First-principles data

compound  case  method  remark  most-stable-site segregation energy, bulk MoSi2 same-site reference, negative when bound [eV]
Co occupying Si sites at a symmetric tilt boundary in C11b MoSi2 (boundary plane (112), tilt axis [1-10])  segregant areal density 1.22 nm^-2  RPBE  not checked against measurements  -1.25